DFT results

Formula	System	Functional	Remark	Result
wurtzite GaN with Zn on 25% of the cation sites and Ge on 25% of the cation sites	stress-free, one quasi-random Ga24Zn12Ge12N48 cell	r2SCAN	not checked against measurements	clamped static relative permittivity perpendicular to the c axis 10.52; clamped static relative permittivity along the c axis 11.40
cadmium-doped wurtzite ZnS (8.33% of cation sites)	stress-free, one quasi-random Zn44Cd4S48 cell	r2SCAN	not checked against measurements	clamped static relative permittivity perpendicular to the c axis 8.34; clamped static relative permittivity along the c axis 8.86; ion-clamped dielectric constant perpendicular to c 5.36; ion-clamped dielectric constant parallel to c 5.46
wurtzite ZnO with 16.7% Na and 16.7% B on the cation sublattice	stress-free, one quasi-random Zn32Na8B8O48 cell	r2SCAN+rVV10	not checked against measurements	clamped static relative permittivity perpendicular to the c axis 9.64; clamped static relative permittivity along the c axis 9.93
wurtzite GaN with 12.5% Zn and 12.5% Ge on the cation sublattice	stress-free, one quasi-random Ga36Zn6Ge6N48 cell	r2SCAN	not checked against measurements	clamped static relative permittivity perpendicular to the c axis 10.14; clamped static relative permittivity along the c axis 11.23
wurtzite ZnO with Sc on 12.5% of the cation sites and compensating vacancies on 6.25% of the cation sites	stress-free, one quasi-random Zn39Sc6O48 cell	r2SCAN+rVV10	not checked against measurements	clamped static relative permittivity perpendicular to the c axis 8.63; clamped static relative permittivity along the c axis 11.33
wurtzite Zn0.67Mg0.33O doped with Sc (8.33% of cation sites), charge-compensated by cation vacancies (4.17% of cation sites)	stress-free, one quasi-random Zn26Mg16Sc4O48 cell	r2SCAN	not checked against measurements	clamped static relative permittivity perpendicular to the c axis 7.44; clamped static relative permittivity along the c axis 11.40
cadmium-doped wurtzite ZnO (25% of cation sites)	(0001) film at 0% biaxial strain, one quasi-random Zn36Cd12O48 cell	r2SCAN	not checked against measurements	clamped static relative permittivity perpendicular to the c axis 9.73; clamped static relative permittivity along the c axis 10.67
wurtzite GaN with 8.33% Mg and 8.33% Si on the cation sublattice	(0001) film at +2% biaxial strain, one quasi-random Ga40Mg4Si4N48 cell	r2SCAN	not checked against measurements	clamped static relative permittivity perpendicular to the c axis 10.41; clamped static relative permittivity along the c axis 10.92